## BiIn2GaS6 in P21/m
DFT-r2SCAN results
shortest interatomic distance d_min: 2.247 angstrom

## MgCdSSe in Cm
DFT-HSE06 results
shortest interatomic distance d_min: 2.460 angstrom

## K2HgSeTe in P21/m
DFT-HSE06 results
shortest interatomic distance d_min: 2.515 angstrom

## monoclinic Zr8N3O2 in C2/m
DFT-r2SCAN results
shortest interatomic distance d_min: 2.254 angstrom